First-principles data

GeH4 on wurtzite ZnO(0001) hydroxylated with 5.6 bridging OH per square nanometre, coverage 0.92 per nm², intact / ωB97M-V//r2SCAN+rVV10 (remark: not checked against measurements; the slab has an unscreened polarization field) / adsorption energy (negative if bound): -0.40 eV